CHCO adsorbate on Rh(111) by rev-vdW-DF2 (remark: this method missed its lab check) => formation energy relative to CH₄(g), H₂O(g) and H₂(g) 2.44 eV
a-Si₃N₄ with 4.3 NH₂/nm² and 4.3 NH/nm², reaction Co(CO)3(NO) → Co(CO)2(NO)* + CO, slab cell with a surface area of 1.16 nm² by r2SCAN+rVV10 (remark: one patch of a glass that a learned potential made; the slab has a lower form) => q_B(reacting N, TS) from Bader charge analysis -1.55 e, q_B(reacting Co, TS) from Bader charge analysis 0.83 e, q_B(reacting C, TS) from Bader charge analysis 1.11 e
gas-phase abstraction MoH2Cp2 + CH3 → MoHCp2 + CH4 by ωB97M-V//ωB97X-D3(BJ) (remark: this method missed its lab check on transition metals' reaction enthalpies) => enthalpy change from reactants to products at 298 K -162.1 kJ/mol, ΔG_rxn (100 °C, 1 bar) -162.3 kJ/mol, ΔG_rxn (200 °C, 1 bar) -161.7 kJ/mol, ΔG_rxn (300 °C, 1 bar) -161.0 kJ/mol, ΔG_rxn (400 °C, 1 bar) -160.0 kJ/mol
In-Ga-Zn oxide (amorphous, 4:2:3 metal atomic ratio), In atom (bonded to 4 O; 2.86 Å from the defect) at an O vacancy holding one H (charge -1; as H on metal; the missing O was bonded to 1 In, 1 Ga and 1 Zn; nearest metals Zn at 1.8 Å, In at 1.8 Å, In at 2.8 Å, In at 2.9 Å and Ga at 3.1 Å) by HSE06 on r2SCAN geometries (remark: such values missed their lab check, which had only other elements; a learned potential made the glass; metals trap two of the electrons, and in HSE06 such forms are almost never as stable as charge +1) => ¹¹⁵In quadrupole coupling C_Q (eQV_zz/h) 321 MHz
pristine (100) face of TiN, ordered monolayer of the phosphonic acid C2H7O3P (R-PO(OH)2 → RPO3H* + ½ H2, R = ethyl), Γ = 4.48 molecules nm⁻², 2/cell by optB88-vdW on rev-vdW-DF2 geometries (remark: this kind of calculation missed its lab check; such changes were mostly too negative; noisy by about 0.05 eV) => work function change upon coating 0.43 eV
bare W(110), S atom (in CH3S; bonded to C, and to 3 W of the surface) of reacted MeSH (split into CH3S (on W) and H (on W)), coverage 0.88 per nm² by RPBE ΔSCF on r2SCAN+rVV10 geometries (remark: its lab check passed, but had no case like this; other products may be lower) => S 2p3/2 core-level binding energy (CLBE, Fermi-level reference, aligned to one measured peak) 163.07 eV
the gas-phase reaction Mo(MeCp)(CO)2(NO) + Si(OH)4 → Mo(OSi(OH)3)(CO)2(NO) + MeCpH, second reactant: a molecular model of a silanol, in a model with no Si-H; surface modeled: silica; MeCpH: 1-methylcyclopentadiene by ωB97X-D3(BJ) => length of the reacting Mo–C bond in the first reactant 2.33 Å, Mayer bond order of the reacting Mo-C bond in the first reactant 1.75, q(Mo) (Hirshfeld, reactant 1) 0.35 e, length of the reacting H–O bond in the second reactant 0.96 Å, H-O Mayer BO (reacting bond, reactant 2) 0.94
gas-phase reaction HF + Si(OH)3(Si(OH)3) → SiH(OH)3 + SiF(OH)3, second reactant: a molecular model of an oxygen vacancy, which is an Si-Si bond; surface modeled: silica by PBE0-D3(BJ)//ωB97X-D3(BJ) (remark: not checked against measurements) => enthalpy change from reactants to products at 298 K -160.0 kJ/mol
the reaction SiCl3* → SiCl2* + Cl* on Mo(321) by r2SCAN+rVV10//rev-vdW-DF2 (remark: the same calculation in rev-vdW-DF2 missed its lab check; a reactant or product has no intact minimum; further bonds break past the saddle) => forward activation barrier from the adsorbed reactant 0.11 eV
HfO₂ in the antipolar orthorhombic phase, space group Pbca (No. 61), in-plane lattice fixed to the polar phase's (101) plane at -2% biaxial strain, most stable orientation of this phase by r2SCAN+rVV10 => effective number of nearest neighbors of Hf 6.8, mean bond distance of Hf to its bonded neighbours 2.121 Å, effective number of nearest neighbors of O 3.4, mean bond distance of O to its bonded neighbours 2.119 Å
AlAs (space group F-43m), 1/2[1-10](111) slip, shuffle set, n = 2×10²⁰ cm⁻³ by LDA on r2SCAN geometries (remark: not checked against measurements) => γ_us (normal relaxation only) 1029 mJ/m²
[TiO(H₃PO₄)(H₂O)₄]²⁺ complex in water, distorted octahedral, singlet, ligand bound by 1 phosphoryl O, protonated at phosphoryl O ×3; ligand, in any protonation state: phosphate by B3LYP-D4/C-PCM with no outer waters => largest harmonic wavenumber 3813 cm-1
the reaction AlH(dmap)* → AlH* + dmap* on Al-terminated θ-CuAl2(001), dmap: 1-dimethylamino-2-propoxide by optB88-vdW//rev-vdW-DF2 (remark: this method puts whole depositions too far uphill) => ΔE_rxn (species adsorbed separately) 0.12 eV
Si dangling bond (three O back bonds) near the SiO₂/Si(001) interface (model 4), z = 3.3 Å into amorphous SiO₂, with z = 0 at interface 1 by hybrid DFT (HSE06) (remark: one site in one model; one charge is only metastable; this method missed its lab check) => vertical charge transition level above the Si VBM (charge -1 → 0) 1.04 eV, reorganization energy in the final charge state, q = -1 → 0 1.06 eV, ΔQ = (Σ m_i ΔR_i²)^½ between charge states 0 and -1 2.0 amu^½ Å
gaseous WHCl4, name: tetrachlorohydridotungsten by PBE0-D3(BJ)//ωB97X-D3(BJ) (remark: not checked against measurements) => IP_vert 8.34 eV, adiabatic ionization energy (AIE) 8.11 eV, vertical EA 2.42 eV, EA (adiabatic) 3.01 eV, vertical photodetachment energy of the anion 3.51 eV
non-crystalline SiO₂ with 4.1 surface OH groups per square nanometer, reaction Al(iBu)3 → AlC8H18* + C4H9* (Al(iBu)3 = triisobutylaluminium), slab cell with a surface area of 1.45 nm² by r2SCAN+rVV10 (remark: one patch of a glass that a learned potential made; the slab has a lower form) => d_TS(C–Si) of the bond formed in the reaction 2.40 Å, Si–O separation at the saddle point for the bond that breaks 1.78 Å, lower limit of the transition-state imaginary frequency 110 cm-1